We ran scalar-relativistic r2SCAN on the Ar + Ni system (two neutral atoms in free space) (lowest-energy electronic solution found, interaction potential in units of the bare nucleus–nucleus Coulomb energy) (remark: not checked against measurements) and found that its ratio of the interatomic potential to the unscreened nuclear Coulomb repulsion at 1.8 Å is 0.000381, its ratio of the interatomic potential to the unscreened nuclear Coulomb repulsion at 2 Å is 0.000192, its ratio of the interatomic potential to the unscreened nuclear Coulomb repulsion at 2.2 Å is 8.49e-05, its ratio of the interatomic potential to the unscreened nuclear Coulomb repulsion at 2.4 Å is 4.07e-05, its ratio of the interatomic potential to the unscreened nuclear Coulomb repulsion at 2.6 Å is 2.09e-05 and its ratio of the interatomic potential to the unscreened nuclear Coulomb repulsion at 2.8 Å is 1.01e-05.
When a Zn atom (bonded to 4 O; 3.61 Å from the defect) at an O vacancy (charge 0; the missing O was bonded to 2 Ga and 1 Zn; nearest metals Ga at 1.4 Å, Zn at 1.4 Å, Ga at 2.1 Å, Zn at 3.5 Å and Zn at 3.6 Å) in non-crystalline InGaZnO₄ formed by cooling at 3 kelvin per picosecond is calculated with r2SCAN meta-GGA (remark: such values missed their lab check; a learned potential made the glass), the ⁶⁷Zn NMR quadrupolar coupling parameter C_Q is 26.6 MHz and the quadrupolar asymmetry parameter ηQ is 0.81.